Simulation summary

According to DD-PBE0 on HSE06 geometries, Li on Ga's site in β-Ga2O3 (space group C2/m) (charge +1, spin 3/2, on the Ga site with 4 O at a mean 1.84 Å, about Cs symmetry, nucleus: Ga with 4 O at 1.82 to 1.89 Å, 3.54 Å from the atom with the most spin, mean of 2 alike) (remark: the ground state is unsure; the isotropic part lacks core polarization) has a Fermi contact term for ⁶⁹Ga of -25.8 MHz and an axial hyperfine coupling constant b of ⁶⁹Ga (with A∥ = a + 2b) of 0.42 MHz.
At the DD-PBE0 on HSE06 geometries level, the Li-P pair (Li_Ga–P_N) in alpha-GaN (charge -1, spin 1/2, about C3v symmetry, nucleus: Ga with 3 N at 1.93 to 1.95 Å and 1 P at 2.24 Å, 2.24 Å from the atom with the most spin, mean of 3 alike) (remark: the isotropic part lacks core polarization) shows a Fermi contact term for ⁶⁹Ga of -19.7 MHz and an axial hyperfine coupling constant b of ⁶⁹Ga (with A∥ = a + 2b) of 5.04 MHz.